Simulation summary

Q: What does LDA give for AlGaB2As4 [P-42m] (on the lattice of AlGaB2P4) (remark: without LO-TO splitting)?
A: The ω_max(Γ) is 698 cm⁻¹.